Computed values

r2SCAN meta-GGA gives Bi2O6Te (#64) (+1% uniaxial strain along [010]) an average volume per atom of 13 Å³ per atom.
Stillinger-Weber (force field) gives Zn2Hg2SSe3 (R3m) an average volume per atom of 25 Å³ per atom.
GFN1-xTB (tight binding) predicts that ordered In0.5Ga0.25Al0.25N (#38) (+1% uniaxial strain along [100]) has an average volume per atom of 15 Å³ per atom.
MACE-MPA-0 (machine-learned potential) predicts that the ruthenium cobalt silicide RuCoSi4 (#166) has an average volume per atom of 14 Å³ per atom.